Calculated properties

Calculations on the gas-phase dissociative electron attachment e⁻ + Hf(OMe)3(OSiMe3) → Hf(OMe)3⁻ + OSiMe3 with B2GP-PLYP-D3(BJ)//ωB97X-D3(BJ) (remark: not checked against measurements) yield a thermodynamic threshold energy at 0 K of 5.74 eV.
Calculations on an O atom (bonded to 2 Si at 1.64 to 1.65 Å with an angle of 144°; 3.6 Å from the defect's centre; 2.4 Å into the amorphous SiO2 from the Si/SiO2 interface at the channel's lower face) at an O vacancy (charge 0; 0.2 Å into the Si from the Si/SiO2 interface at the channel's lower face) in a stack of HfO<sub>2</sub> on SiO<sub>2</sub>/Si(001) with HSE06 ΔSCF (remark: atoms' shifts narrowly missed their lab check; one small model of the interface) yield a XPS binding-energy shift of O 1s from the same atom's defect-free value of 0.04 eV.
With optB88-vdW//rev-vdW-DF2, we obtain for the reaction CH3CH2CH2C* → CH3CH2CHC* + H* on Si-terminated HfSi(210) (axes b < c < a) (remark: not checked against measurements) a reaction energy for separately adsorbed reactants and products of 0.15 eV.
With r²SCAN on r²SCAN+rVV10 geometries, we obtain for a C atom (bonded to 3 H and C; one of 3 alike) of intact adsorbed AlEt3 on (111) surface of TiN with a full NH overlayer where the next nitrogen layer would lie (surface coverage 1.08 nm⁻²) (remark: an idealized termination; the hole is probably overscreened in this small cell) a QTAIM charge of C in the presence of the core hole, including the hole's charge of -1.10 e and a core-hole-induced increase in the adsorbate's Bader electron count (overestimates CT) of 0.24.
With DFT-PBEsol, we obtain for InAs (F-43m, no. 216) (pure shear stress on the (111) plane in the [1-10] direction) a shear component of the Cauchy stress at an imposed shear strain of 21% of 3.38 GPa, a shear component of the Cauchy stress at an imposed shear strain of 24.5% of 3.59 GPa, a shear component of the Cauchy stress at an imposed shear strain of 28% of 3.67 GPa and a shear component of the Cauchy stress at an imposed shear strain of 31.5% of 3.59 GPa.
Calculations on a Ga vacancy near the interface of pseudomorphic In0.5Ga0.5As on InP(001) (8.1 Å into the In0.5Ga0.5As from interface 1, at a site bonded to 4 As) with DFT-HSE06 (remark: one site in one model; a metastable level; the defect moves or rebonds away from this site; this method missed its lab check) yield a trap energy E<sub>T</sub> − E<sub>v</sub> in In<sub>0.5</sub>Ga<sub>0.5</sub>As band-edge reference, vertical transition +3 → +2 of 0.70 eV, an energy gained by relaxing the defect in charge state +2 from the geometry of charge state +3 of 0.55 eV and a ΔQ (+3/+2) of 12.0 amu^½ Å.
Calculations on atomic O on the Si-terminated C49-TiSi2(021) surface (axes a < c < b, the most weakly bound atom of an adsorbed layer of 4.9 O atoms/nm² (4 per cell), with the others left on the surface, most stable site) with rev-vdW-DF2 (remark: the real surface would probably be partly covered by its own adatoms) yield an O vibrational frequency (lowest of three modes, frozen lattice) of 355 1/cm, a middle of the three vibrational frequencies of O (host atoms fixed) of 404 1/cm and a vibrational wavenumber of O in the frozen host (highest of its three modes) of 529 1/cm.
Calculations on near-interfacial V_O defect with one N atom added, a-ZrO<sub>2</sub> on a-Al<sub>2</sub>O<sub>3</sub> (0.1 Å from interface 1 on the amorphous Al<sub>2</sub>O<sub>3</sub> side) with DFT-HSE06 (remark: one site in one model) yield a M<sub>tot</sub> (spin) for charge state 0 of 1 Bohr magnetons, a d(N–Al), shortest bond of the N atom, q = 0 of 1.887 Å, an IAO-based partial atomic charge on N at total charge 0 of -0.75 e and a largest atomic Hirshfeld spin population, on N, charge state 0 of 0.72 Bohr magnetons.
Calculations on an O atom (bonded to 3 In and 1 Ga at 1.91 to 2.47 Å) in amorphous ternary oxide containing indium and gallium in a mole ratio of 2 to 1 (sample 6, generated by quenching, no defect introduced) with HSE06 on r²SCAN geometries (remark: such values missed their lab check; a learned potential made the glass) yield a C_Q(¹⁷O) of 2.14 MHz.
Calculations on diffusion of H along the (11-21)[1-100] symmetric tilt GB in hcp Ru with DFT-r2SCAN (remark: this method missed its lab check) yield a diffusion activation energy along [1-100], including any defect formation of 0.48 eV, a diffusion activation energy along [11-2-6], including any defect formation of 0.48 eV, a minimum activation energy over directions, referenced to bulk diffusion of -0.04 eV and an effective boundary activation energy with segregation, Q<sub>gb</sub> + E<sub>seg</sub>, minus the bulk activation energy (lowest-Q direction) of -0.02 eV.
Calculations on the Si-Cl pair (Si on Mo's site and Cl on Mo's site) in Mo (Im-3m) (108-site supercell, 3.58 Å apart, on lattice sites 3.15 Å apart, sharing no host neighbours) with PBEsol on rescaled r²SCAN geometries (remark: the same calculation in r2SCAN missed its lab check on indium's pairs in Cu and Ag; may not be converged with the k-mesh) yield an E<sub>bind</sub> (> 0 attractive, < 0 repulsive) of -0.062 eV.
Calculations on an ordered monolayer of the carboxylic acid C13H26O2 (R-COOH → RCOO* + H*, R = dodecyl, H* on a surface anion) on unmodified RuO<sub>2</sub> (110) surface with BEEF-vdW on rev-vdW-DF2 geometries (remark: not checked against measurements; r2SCAN+rVV10's magnetism here may be an artefact; a small difference, which magnifies errors; at one density or more, not every molecule is bonded to the surface; at one density or more, protons moved, so the layer isn't quite the equation's product; at one density or more, without spin, though the layer may be magnetic) yield a differential reaction energy per molecule from 3.40 to 5.10 molecules/nm² (negative = favorable) of -1.3 eV.